First-principles data

When magnesium germanium phosphide in No. 122 is calculated with r²SCAN+rVV10, the electron band mass is 0.35 m_0.